Formula	Symmetry	Method	Remark	Magnetic moment [μB per atom]
Y3Al4Si5	R-3m	r2SCAN meta-GGA	-	0.00
potassium metatitanate	No. 63	r2SCAN+rVV10	-	0.00
TaIrGe	No. 189	r2SCAN meta-GGA	the magnetic order is undecided	0.05
Rb2PdGeO4	No. 4	r2SCAN meta-GGA	-	0.00
CeThO4	No. 141	r2SCAN meta-GGA	-	0.00
NbMoPS2	Pnma	r2SCAN meta-GGA	-	0.00
PdGaOsAsTe2	No. 14	r2SCAN+rVV10	-	0.00
AcFeO3	No. 167	r2SCAN+U	-	0.00
BaRuRhGe2	No. 119	r2SCAN meta-GGA	-	0.00
BaSrTe2	No. 166	r2SCAN+rVV10	-	0.00
Pb2MgNb2O10	No. 136	r2SCAN meta-GGA	-	0.00
Mg2Sc7InTiTe14Se2	R3m	r2SCAN meta-GGA	-	0.00
BaRu2As2	Fddd	r2SCAN meta-GGA	-	0.00
Cu11Hg4Si5Te20	I-42m	r2SCAN meta-GGA	-	0.00
Cs2Ba4CuZn4Si29	No. 82	r2SCAN meta-GGA	-	0.00
Sr4ON2	I4/mmm	r2SCAN meta-GGA	-	0.21